First-principles data

MoOCl4* → MoCl4* + O* on Mo(110) precovered with 5.3 H/nm², lateral cell area: 1.12 nm²
functional: harmonic transition-state theory on RPBE//rev-vdW-DF2
remark: the saddle has no imaginary mode on a rigid slab; may be too fast, as any rise to the separated fragments isn't counted
log10 of the reactive uptake coefficient at 300 °C, excluding site blocking by the layer: 0.0

reaction Rh(EtCp)(cod)* → Rh(cyclo[C(CHCH3)CHCHCHCH])(cod)* + H* on Rh(111) precovered with 1.3 (EtCp) per nm², 1.57 nm² cell, cod: 1,5-cyclooctadiene
functional: harmonic transition-state theory on RPBE//rev-vdW-DF2
remark: any barrier to entering the layer is left out; may be too fast, as any rise to the separated fragments isn't counted
log10 of the reactive uptake coefficient at 300 °C, excluding site blocking by the layer: -19.2

O2(ads) → 2 O(ads) on Ru(0001) covered with 5.9 C2H5 nm⁻², lateral cell area: 1.02 nm²
functional: harmonic transition-state theory on optB88-vdW//rev-vdW-DF2
remark: the same calculation in rev-vdW-DF2 missed its lab check on clean surfaces' barriers; any barrier to entering the layer is left out; no saddle was found on the path
log10 of the reactive uptake coefficient at 300 °C, excluding site blocking by the layer: 0.0

dissociation of adsorbed C2H4 into adsorbed CH2CH and H on CH-precovered Ir(111) (7.8 CH per nm²), lateral cell area: 1.03 nm²
functional: harmonic transition-state theory on RPBE//rev-vdW-DF2
remark: any barrier to entering the layer is left out
log10 of the reactive uptake coefficient at 300 °C, excluding site blocking by the layer: -9.7

the reaction Al(C2H5)3* → Al(C2H5)2* + C2H5* on Al/Ni-terminated NiAl(110) precovered with 6.4 Cl per nm², 0.94 nm² cell
functional: harmonic transition-state theory on optB88-vdW//rev-vdW-DF2
remark: the same calculation in rev-vdW-DF2 missed its lab check on clean surfaces' barriers; the layer rearranges into a higher form than its reference, and a lower one may exist; the search may have missed a lower arrangement of the layer; may be too fast, as any rise to the separated fragments isn't counted
log10 of the reactive uptake coefficient at 300 °C, excluding site blocking by the layer: -1.2

reaction Cu(acac)2* → Cu(CH3C(O)CHC(CH2)O)(acac)* + H* on Al-terminated θ-CuAl2(001) precovered with 21.9 Cu per nm², 1.83 nm² cell, acac: acetylacetonate
functional: harmonic transition-state theory on r2SCAN+rVV10//rev-vdW-DF2
remark: the same calculation in rev-vdW-DF2 missed its lab check on clean surfaces' barriers; counts from the reactant's rearranged layer; the top may be too high, as its layer is in a higher form than the reactant's; the layer is metastable; may be too fast, as any rise to the separated fragments isn't counted
log10 of the probability of reaction per surface impingement from the gas at 300 °C: 0.0

Ir(CH2CHCH2)3* dissociation into Ir(CH2CHCH2)2* and CH2CHCH2* on the Al/Ir-terminated IrAl(110) surface
functional: harmonic transition-state theory on RPBE//rev-vdW-DF2
remark: only an estimate, as no saddle converged
log10 of the probability of reaction per surface impingement from the gas at 300 °C: -15.7

the reaction C2H4* → CH2CH* + H* on Al/Sc-terminated Al3Sc(111) precovered with 13.8 N per nm², 1.16 nm² cell
functional: harmonic transition-state theory on optB88-vdW//rev-vdW-DF2
remark: the same calculation in rev-vdW-DF2 missed its lab check on clean surfaces' barriers; the layer has a lower arrangement that the search missed; the barrier may be too high, as the path starts above the reactants' lowest state; the surface itself rearranges; counts from the reactant's rearranged layer; the top may be too high, as its layer is in a higher form than the reactant's; the layer is metastable
log10 of the reactive uptake coefficient at 300 °C, excluding site blocking by the layer: -7.5

elementary step SiH4* → SiH3* + H* on the Si termination of tetragonal MoSi2(112) at 14.5 nm⁻² F precoverage, lateral cell area: 1.24 nm²
functional: harmonic transition-state theory on optB88-vdW//rev-vdW-DF2
remark: the same calculation in rev-vdW-DF2 missed its lab check on clean surfaces' barriers; the layer has a lower arrangement that the search missed; the barrier may be too high, as the path starts above the reactants' lowest state; the saddle has no imaginary mode on a rigid slab; the surface itself rearranges; the layer rearranges into a higher form than its reference, and a lower one may exist; may include a further rebuilding of the surface
log10 of the reactive uptake coefficient at 300 °C, excluding site blocking by the layer: -12.5